Simulation summary

| formula | system | method | mean distance to the closest neighbouring atom [Å] | thickness between the outermost atoms [Å] | shortest bond length from Cl to its first coordination sphere [Å] | d_max from Cl to its first coordination shell [Å] |
|---|---|---|---|---|---|---|
| CdZnCl4 | atomically thin sheet, isotropic in-plane strain of +1.2% | PBE | 2.538 | 2.805 | 2.492 | 2.673 |